| formula | space group | method | calculated band gap [eV] | experiment |
|---|---|---|---|---|
| orthorhombic CsVTeO6 | Ima2 | HSE | 3.5 | - |
| tetragonal antiperovskite lithium hydroxychloride | - | HSE | 6.9 | - |
| monoclinic Na5AuSe12 | P2_1 | HSE | 1.5 | - |
| CaHg2B6O12 | P-1 | HSE | 5.0 | - |
| rhombohedral Rb2SiAs2F12 | R-3 | HSE | 7.8 | - |
| orthorhombic TlPbSCl | Cmcm | r²SCAN+rVV10 | 1.4 | - |
| tetragonal KBiTe | P4/nmm | r²SCAN+rVV10 | 0.0 | - |
| monoclinic CsBi5Te8 | C2/m | HSE | 1.2 | - |
| orthorhombic PbGe2S4 | Ama2 | DD-r²SCANH with spin-orbit coupling | 2.0 | - |
| tetragonal TlInAs2 | P-4m2 | r²SCAN+rVV10 | 0.0 | - |
| beta-tin(II) sulfide | - | HSE | 0.6 | SnS (orthorhombic, Pnma): band gap 1.1 eV (approximate) |
| rhombohedral SnSb2Te3I2 | R-3m | HSE | 0.9 | - |
| tetragonal CuInBr4 | P-42c | r²SCAN+rVV10 | 1.4 | - |
| Ca2TiGeO6 | P21/m | r²SCAN | 3.3 | - |
| orthorhombic NaLiCdO2 | I2_12_12_1 | DD-r²SCANH with spin-orbit coupling | 3.6 | - |
| orthorhombic potassium monophosphide | P2_12_12_1 | r²SCAN+rVV10 | 1.4 | - |